Computed values

1. ScMgPdSn (F-43m, no. 216): r2SCAN reflection dip wavelength λ_dip 520 nm, reflectance at the dip 33 %
2. Mo5N6 (P6_3/mcm, no. 193): r2SCAN reflection dip wavelength λ_dip 460 nm, reflectance at the dip 39 %
3. η-Ti3NiAl2O: r2SCAN reflection dip wavelength λ_dip 460 nm, reflectance at the dip 44 %
4. BaPdGe (P2_13, no. 198): r2SCAN reflection dip wavelength λ_dip 430 nm, reflectance at the dip 48 %
5. Sr2PtZn4Ga3 (P-4m2): r2SCAN reflection dip wavelength λ_dip 650 nm, reflectance at the dip 61 %
6. CaPdAl2 (Cmcm, no. 63): r2SCAN reflection dip wavelength λ_dip 500 nm, reflectance at the dip 47 %
7. MgHfAuZn (F-43m, no. 216): r2SCAN reflection dip wavelength λ_dip 410 nm, reflectance at the dip 39 %
8. Ti6FeS2 (P-62m, no. 189): r2SCAN reflection dip wavelength λ_dip 460 nm, reflectance at the dip 51 %
9. Sr4Cu3Ga (Pmm2, no. 25): r2SCAN reflection dip wavelength λ_dip 420 nm, reflectance at the dip 37 %
10. MoRh2Zn (P4/mmm, no. 123): r2SCAN reflection dip wavelength λ_dip 620 nm, reflectance at the dip 59 %
11. SrCaNiSi (R3m): r²SCAN+rVV10 reflection dip wavelength λ_dip 550 nm, reflectance at the dip 45 %
12. Al5Ge (Cmmm): r2SCAN reflection dip wavelength λ_dip 740 nm, reflectance at the dip 85 %
13. SrLa3Ir (Imma, no. 74): r2SCAN reflection dip wavelength λ_dip 400 nm, reflectance at the dip 44 %
14. V4WFe5 (P4/mmm): r2SCAN reflection dip wavelength λ_dip 560 nm, reflectance at the dip 47 %
15. VZn3 (P4/mmm, no. 123): r2SCAN reflection dip wavelength λ_dip 400 nm, reflectance at the dip 43 %
16. MgPtCuAl (F-43m): r2SCAN reflection dip wavelength λ_dip 520 nm, reflectance at the dip 36 %
17. Ho4RhIn (F-43m, no. 216): r2SCAN reflection dip wavelength λ_dip 610 nm, reflectance at the dip 45 %
18. Ti8C5O3 (R-3m, no. 166): r2SCAN reflection dip wavelength λ_dip 470 nm, reflectance at the dip 30 %
19. pyrite-type PdAs2: r2SCAN reflection dip wavelength λ_dip 740 nm, reflectance at the dip 55 %
20. ZrRhPtGa (I-4m2): r2SCAN reflection dip wavelength λ_dip 420 nm, reflectance at the dip 50 %
21. CaPdZnSn2 (I-4m2): r2SCAN reflection dip wavelength λ_dip 630 nm, reflectance at the dip 42 %
22. BaScPd2Ga2 (P-3m1, no. 164): r2SCAN reflection dip wavelength λ_dip 550 nm, reflectance at the dip 45 %
23. Ba2SrGa2 (Immm): r2SCAN reflection dip wavelength λ_dip 400 nm, reflectance at the dip 39 %
24. HfIr4Zn2Ga (P4/mmm, no. 123): r2SCAN reflection dip wavelength λ_dip 620 nm, reflectance at the dip 44 %
25. Ru5Al4Sn (P4/mmm, no. 123): r2SCAN reflection dip wavelength λ_dip 630 nm, reflectance at the dip 27 %
26. cubic Laves phase NbCo2: r2SCAN reflection dip wavelength λ_dip 520 nm, reflectance at the dip 54 %
27. CuIn2AsSe2 (I-4m2, no. 119): r²SCAN+rVV10 reflection dip wavelength λ_dip 660 nm, reflectance at the dip 29 %
28. Y4PtAsS2 (P2/m, no. 10): r2SCAN reflection dip wavelength λ_dip 650 nm, reflectance at the dip 21 %
29. pyrite-type RuO2: r2SCAN reflection dip wavelength λ_dip 470 nm, reflectance at the dip 16 %
30. NiCuAuZn (F-43m, no. 216): r2SCAN reflection dip wavelength λ_dip 650 nm, reflectance at the dip 55 %
31. ordered ScPt2Ga0.5Al0.5 (Amm2, no. 38): r2SCAN reflection dip wavelength λ_dip 400 nm, reflectance at the dip 40 %
32. CaInGe (C2/m, no. 12): r2SCAN reflection dip wavelength λ_dip 500 nm, reflectance at the dip 54 %